| Compound | Space group | Method | Result |
|---|---|---|---|
| Cs1 Na2 Rb1 S2 | P4mm | PBEsol | ⟨ε∞⟩ 3.841; orientationally averaged refractive index in the long-wavelength limit 1.960; refractive index difference ne − no 0.008 |
| GaSBr | C2/m | vdW-DF-C09 | orientationally averaged effective hole mass (harmonic average) 0.719 m₀ |